LuNbO4 [C2/m], (001) surface plane, 13.5 Å thin film by HSE06 → calculated band gap 4.78 eV
BaAg8Te6 [R-3], neutral Ag vacancy (7-fold site), 30-atom cell by PBEsol → electronic density of states near the Fermi level (within about 0.4 eV) 0.540 states/eV per atom
YSc2Al [P4/mmm], substitutional lanthanum impurity at the yttrium site, 1 of 8 replaced by PBEsol → electronic density of states near the Fermi level (within about 0.4 eV) 1.184 states/eV per atom
CrGe2 [Pnma], (001) surface plane, 16.3 Å thin film by LDA → electronic density of states near the Fermi level (within about 0.2 eV) 0.435 states/eV per atom, DOS spin polarization near E_F -2.77 %, highest spin magnetic moment among all atomic sites 3.232 Bohr magnetons
Y8Sn5Bi [I-4], neutral hydrogen interstitial, cell size N_atoms = 28 by vdW-DF3-opt2 → electronic density of states near the Fermi level (within about 0.4 eV) 0.599 states/eV per atom
HfVBr6 [P-31m], neutral Hf interstitial, 24-atom cell by MS0 → net magnetic moment of the simulation cell (spin only) 9.002 Bohr magnetons, highest spin magnetic moment among all atomic sites 2.479 Bohr magnetons
CaYPd4Al2 [P-6m2] by SevenNet-0 (machine-learned potential) (remark: without LO-TO splitting) → highest phonon wavenumber at q = 0 (without LO–TO splitting) 255 cm⁻¹
CoAuAgSn2 [P3m1], neutral Co vacancy, 30-atom cell by HSE06 → electronic density of states near the Fermi level (within about 0.4 eV) 0.324 states/eV per atom, DOS spin polarization near E_F -7.08 %, highest spin magnetic moment among all atomic sites 1.670 Bohr magnetons
TaRh6Pt5 [Cmmm] by mBEEF (remark: doubtful: it includes the strain energy of another functional's geometry) → formation energy per atom -0.29 eV atom⁻¹
YMnFeGe2 [I-4m2], (100) surface plane, 5.8 Å thin film by r2SCAN → electronic density of states near the Fermi level (within about 0.2 eV) 0.458 states/eV per atom, DOS spin polarization near E_F 17.26 %, highest spin magnetic moment among all atomic sites 3.750 Bohr magnetons
Cu3Sc2AlSiSe8 [P-4] by r2SCAN → mass density 4.472 g/cm³, mean NN distance 2.394 Å, cell length a 5.697 Å, c-axis lattice parameter 11.07 Å, avg. distance from Sc to its 4 NNs 2.583 Å, avg. distance from Al to its 4 NNs 2.401 Å
PrCo2B2 [I4/mmm], (101) surface plane, 9.9 Å thin film by PBEsol (remark: doubtful: the run may have ended in a false, metastable or unconverged electronic or spin state) → net magnetic moment μ 0.43 Bohr magnetons per atom
Bi2S3 [P-1], substitutional titanium impurity at the bismuth site (site 2 of 3), 1 of 12 replaced by r2SCAN+D3(BJ) → calculated max. energy gap near E_F 0.839 eV, calculated ε(lowest unoccupied) − ε(highest occupied) 0.318 eV [lab value: undoped Bi2S3 (orthorhombic, Pnma): band gap = 1.26 eV (indirect)]
Ti3TaRu2 [P4/mmm], substitutional zirconium impurity at the tantalum site, 1 of 4 replaced by r2SCAN → cell length a 3.073 Å, c-axis lattice parameter 9.905 Å, average distance from the impurity site to the 14 nearest atoms 3.025 Å, ΔV_atom/V_atom 1.196 %
K5H4F [Immm] by r2SCAN+rVV10 → volume 21.1 Å^3/atom
Ge2Si [C2] by SG4 (remark: doubtful: it includes the strain energy of another functional's geometry) → formation energy per atom 0.10 eV atom⁻¹
NiAu2Zn3 [P4/mmm] by WC → electronic density of states near the Fermi level (within about 0.2 eV) 0.354 states/eV per atom
Sr4Au2N [I4/mmm] by r2SCAN → electronic density of states near the Fermi level (within about 0.2 eV) 0.450 states/eV per atom
Ag5Sn [Cmmm], (010) surface plane, 6.0 Å thin film by vdW-DF2 → electronic density of states near the Fermi level (within about 0.2 eV) 0.368 states/eV per atom
MgCo6GaC2 [Fm-3m], neutral cobalt antisite on the magnesium site, 40-atom supercell, referenced to the pure elements by HSE06 (remark: doubtful: it includes the strain energy of another functional's geometry) → formation enthalpy 0.57 eV
MnCoGe [P6_3/mmc], substitutional magnesium impurity at the cobalt site, 1 of 12 replaced by r2SCAN → electronic density of states near the Fermi level (within about 0.4 eV) 0.463 states/eV per atom, DOS spin polarization near E_F -15.70 %, highest spin magnetic moment among all atomic sites 3.682 Bohr magnetons
Pd5Ag [Cmmm] by PET-OMat-S (machine-learned potential) → formation energy per atom -0.02 eV atom⁻¹
PbSnSeTe [R-3m], substitutional bromine impurity at the tellurium site (next to 6 Sn), 1 of 8 replaced by LDA (remark: doubtful: it includes the strain energy of another functional's geometry) → substitutional energy -0.70 eV
La2PAs [P4/mmm], (110) surface, 6.0 Å film by WC (remark: doubtful: it includes the strain energy of another functional's geometry) → E_surf 0.70 J m-2
IrSn4 [C2/m], neutral Sn vacancy, 30-atom cell, Ir-rich by HSE06 (remark: doubtful: it includes the strain energy of another functional's geometry) → formation enthalpy 1.15 eV
In2Se [C2/m], (110) surface plane, 7.8 Å thin film by HSE06 → calculated band gap 0.00 eV
PbGeI4 [C2/m], sheet, 3 monolayers by HSE06 → calculated minimum direct band gap 2.882 eV
Cs2ThCl6 [Fm-3m], (111) surface plane, 12.3 Å thin film by PBEsol → E_surf 0.04 J m-2
vacancy-ordered double perovskite Rb2TeI6 [P4/mnc], neutral iodine antisite on the tellurium site, cell size N_atoms = 36 by LDA → net magnetic moment of the simulation cell (spin only) 1 Bohr magnetons, highest spin magnetic moment among all atomic sites 0.343 Bohr magnetons
V8Mo [I4/mmm], (100) surface, 4.5 Å film by HISS → calculated band gap 0.00 eV
ScMnSi [P4/nmm], (100) surface plane, 9.4 Å thin film by PBEsol → electronic density of states near the Fermi level (within about 0.2 eV) 0.936 states/eV per atom, DOS spin polarization near E_F -17.51 %, highest spin magnetic moment among all atomic sites 2.537 Bohr magnetons
AgCdInS3 [Cm], (010) surface plane, 6.1 Å thin film by r2SCAN → E_vac − E_CBM 4.25 eV